First-principles data

When AgPt on an a-Al2O3 substrate is calculated with r2SCAN with HSE06 band edges (remark: a learned potential made the glass; doubtful), the hole barrier height is 4.01 eV. We ran r2SCAN+rVV10 on YbSi2(11-20)/Cs2PtCl6(111) and found that its shortest film–substrate distance is 2.23 Å and its interfacial dipole energy is -1.57 eV. When the Cu2GeS3(010)/TiNiSn(110) heterojunction is calculated with r2SCAN+rVV10 with HSE06 band edges, the valence band offset (Cu2GeS3 relative to TiNiSn) is -0.250 eV and the conduction band offset (Cu2GeS3 relative to TiNiSn) is 0.385 eV. We ran r2SCAN+rVV10 with HSE06 band edges on the 2D heterostructure MoS2/HfNBr and found that its conduction band offset (MoS2 relative to HfNBr) is -0.145 eV.